Calculated properties

We ran Stillinger-Weber (force field) on ordered Cd0.5Hg0.5S (Pmm2) (biaxially strained by -3% in the (100) plane) and found that its strain energy per atom is 17.50 meV/atom and its mean biaxial stress (tension positive) is -3.814 GPa.
We ran PET-OMat-S (machine-learned potential) on Mn3Co3AsP2 (P-62m) (+4.5% shear strain between [1-100] and [11-20]) and found that its strain energy per atom is 6.159 meV/atom and its shear component of the stress tensor is 3.684 GPa.
We ran SevenNet-l3i5 (machine-learned potential) on Fe3Co3Zn2C2 (P4mm) (biaxially strained by -1% in the (001) plane) and found that its strain energy per atom is 2.052 meV/atom and its mean biaxial stress (tension positive) is -3.138 GPa.
We ran PET-MAD-S 1.6 (machine-learned potential) on CrMoN2 (P-3m1) (+3% biaxial (0001) strain at constant perpendicular cell length) and found that its strain energy per atom is 28.13 meV/atom and its mean biaxial stress (tension positive) is 15.60 GPa.
When ordered Cd0.5Hg0.5Te (P3m1) (-3% uniaxial deformation along [11-20]) is calculated with PBEsol+D3, the strain energy per atom is 3.752 meV/atom and the tension-positive uniaxial stress is -1.236 GPa.
We ran PET-OMat-S (machine-learned potential) on BaZnCO3F2 (P63/m) (-1.5% biaxial strain in the (10-10) plane) and found that its strain energy per atom is 1.639 meV/atom and its mean biaxial stress (tension positive) is -1.356 GPa.
When ordered Ga0.8Al0.2As0.8Sb0.2 (Imm2) (uniaxial ε_[001] = -3.6%, ε_⊥ = 0) is calculated with GFN1-xTB (tight binding), the strain energy per atom is 8.159 meV/atom and the tension-positive uniaxial stress is -3.015 GPa.
When CdZn5S6 (R3m) (+2% uniaxial strain along [0001]) is calculated with Stillinger-Weber (force field), the strain energy per atom is 1.938 meV/atom and the tension-positive uniaxial stress is 1.457 GPa.
We ran SevenNet-l3i5+D3(BJ) (machine-learned potential) on MoSTe (P-3m1) (biaxially strained by +1.6% in the (0001) plane) and found that its strain energy per atom is 4.870 meV/atom and its mean biaxial stress (tension positive) is 2.288 GPa.
When zinc-blende GaSb (+3% uniaxial deformation along [111]) is calculated with MACE-MPA-0 (machine-learned potential), the strain energy per atom is 7.085 meV/atom and the tension-positive uniaxial stress is 2.529 GPa.
When In3Ga2AlP6 (P3m1) (-1.2% biaxial strain in the (0001) plane) is calculated with PET-MAD-S 1.6+D3(BJ) (machine-learned potential), the strain energy per atom is 3.358 meV/atom and the mean biaxial stress (tension positive) is -1.986 GPa.
When B3 AlSb (biaxially strained by -3.6% in the (001) plane) is calculated with PBE, the strain energy per atom is 20.95 meV/atom and the mean biaxial stress (tension positive) is -3.188 GPa.
We ran r2SCAN+rVV10 on MoCrS4 (P-6m2) (-1.2% biaxial strain in the (0001) plane) and found that its strain energy per atom is 4.411 meV/atom and its mean biaxial stress (tension positive) is -3.492 GPa.
When ordered PbZr0.5Ti0.5O3 (P4mm) (uniaxial ε_[001] = -3%, ε_⊥ = 0) is calculated with PBE, the strain energy per atom is 3.392 meV/atom and the tension-positive uniaxial stress is -2.407 GPa.
We ran MACE-MPA-0 (machine-learned potential) on Li4NH (I4_1/a) (biaxially strained by -1% in the (100) plane) and found that its strain energy per atom is -2.511 meV/atom and its mean biaxial stress (tension positive) is 0.238 GPa.
When Ga5AlSb6 (P3m1) (-1.5% biaxial strain in the (11-20) plane) is calculated with PET-OMAD-S+D3(BJ) (machine-learned potential), the strain energy per atom is 4.006 meV/atom and the mean biaxial stress (tension positive) is -1.572 GPa.
When Na3Ag3O2I2 (P-4m2) (biaxially strained by +2% in the (001) plane) is calculated with MACE-MPA-0 (machine-learned potential), the strain energy per atom is 3.091 meV/atom and the mean biaxial stress (tension positive) is 1.182 GPa.
We ran PBE on MnTe (Fm-3m) (biaxially strained by +0.5% in the (111) plane) (remark: not the ground state; doubtful: it includes the strain energy of another functional's geometry) and found that its strain energy per atom is -2.418 meV/atom.
We ran PBEsol on LiH (Fm-3m) (biaxially strained by -1% in the (111) plane) and found that its strain energy per atom is 0.812 meV/atom and its mean biaxial stress (tension positive) is -1.119 GPa.
We ran PET-OMat-S (machine-learned potential) on ordered Ga0.5Al0.5As0.5Sb0.5 (R3m) (+2% uniaxial deformation along [0001]) and found that its strain energy per atom is 3.317 meV/atom and its tension-positive uniaxial stress is 1.955 GPa.
We ran MACE-MPA-0 (machine-learned potential) on MgCd2Zn3O6 (Cm) (uniaxial ε_[001] = +3%, ε_⊥ = 0) and found that its strain energy per atom is 5.624 meV/atom and its tension-positive uniaxial stress is 4.308 GPa.
We ran r²SCAN on ordered YSc0.5In1.5N3 (C2) (uniaxial ε_[001] = +2.4%, ε_⊥ = 0) and found that its strain energy per atom is 7.121 meV/atom and its tension-positive uniaxial stress is 7.458 GPa.
We ran SevenNet-0 (machine-learned potential) on K4AgAuBi2 (C2/m) (biaxially strained by +0.5% in the (100) plane) and found that its strain energy per atom is 0.124 meV/atom and its mean biaxial stress (tension positive) is 0.107 GPa.
We ran PBEsol on an ultrathin sheet of ZrAsBr (strained +1% along both in-plane axes) and found that its strain energy per atom is 1.591 meV/atom and its average in-plane stress (tensile positive) is 0.638 N/m.